DFT results

Calculations on Sc2Y2La (space group P4/mbm) with r²SCAN yield an electric field gradient Vzz at Sc of -2.34 ×10²¹ V/m², a Sc-site field-gradient asymmetry parameter of 0.87, an absolute value of eQV_zz/h at the scandium nucleus of 12.4 MHz and a highest zero-field quadrupole resonance frequency of the Sc nuclei of 2.45 MHz.
With r²SCAN, we obtain for PdTa2 (space group P4/nmm) a CIE L* of 79, a redness (a*) of 0.00, a colour coordinate b* of 1 and a colour coordinate C* (CIELAB) of 1.
With r²SCAN, we obtain for alpha-sodamide a ∂Eg/∂p of 145 meV/GPa, a computed derivative of the band gap with respect to ln V of -1.34 eV, a computed direct-gap volume deformation potential aV of -1.38 eV and an inverse volume compressibility of 9.3 GPa.
Calculations on Sn5AuSe4 (space group I4/mmm) with r2SCAN+rVV10 yield an orbital-resolved DOS at EF for Au 5d (eV⁻¹ per Au atom) of 0.063, an orbital-resolved DOS at EF for Sn 5s (eV⁻¹ per Sn atom) of 0.041, an orbital-resolved DOS at EF for Sn 5p (eV⁻¹ per Sn atom) of 0.27 and an orbital-resolved DOS at EF for Se 4p (eV⁻¹ per Se atom) of 0.077.
Calculations on AgZnRuF6 (space group P-31c) with r2SCAN shifted to the HSE06 gap yield a static index of refraction (electronic only) of 1.63, an electronic dielectric constant of 2.66, a real refractive index (589 nm) of 1.66, an optical anisotropy Δn in the long-wavelength limit of 0.045, a birefringence value (Δn) at λ = 589 nm of 0.052 and a direct optical absorption onset E_onset at 1 μm⁻¹ of 2.68 eV.
Calculations on AcNaTe2O8 (space group I-4) with r²SCAN yield a ΔHf of -1.78 eV/atom.
With r²SCAN, we obtain for Ni4Mg2Si3 (space group Cmce) a small-sphere absorption in water over the 400–700 nm range of 20 μm²/μm³ and a small-sphere absorption in water over the 700–1350 nm range of 4.5 μm²/μm³.
Calculations on CuCr2O4 (space group I41/amd) with r2SCAN+U yield a Pugh ratio (K/G) of 2.28, a vl of 7.43 km/s, a transverse speed of sound of 3.91 km/s, an average elastic wave velocity vm of 4.37 km/s, a Debye temperature of 601 K and a minimum lattice thermal conductivity of 1.8 W m⁻¹ K⁻¹.
With r²SCAN, we obtain for K3V5S10 (space group P1) a ΔHf of -1.29 eV/atom.
With r²SCAN, we obtain for Zr6Co2Ga (space group Immm) a Drude plasma frequency of 1.62 eV, a Fermi-surface rms average of vF of 1.69 ×10⁵ m/s, an interconnect figure of merit ρλ of 34.3 ×10⁻¹⁶ Ω m², a smallest principal plasma frequency of 1.50 eV, a ħω_p (max) of 1.69 eV and a resistivity scaling figure of merit ρλ for the best axis of 32.6 ×10⁻¹⁶ Ω m².
With r²SCAN, we obtain for the 193Ir Mössbauer spectrum of Cr2FeIr (space group Immm) a chemical isomer shift of Ir relative to iridium metal of 1.19 mm/s.
Calculations on Cs2Sn(PO4)2 (space group P-3) with r²SCAN yield a ⟨q_Bader⟩(Cs) of 0.89 e, a ⟨q_Bader⟩(Sn) of 2.77 e, a ⟨q_Bader⟩(P) of 3.88 e and a ⟨q_Bader⟩(O) of -1.54 e.